LaFeS<sub>3</sub> [Pm-3m, No. 221]
functional: PBE
D(E) averaged from about 0.2 eV below to about 0.2 eV above E<sub>F</sub>: 0.735 states/eV per atom
spin polarisation of the electronic states near the Fermi level: -68.66 %
maximum atom-resolved spin moment: 2.449 Bohr magnetons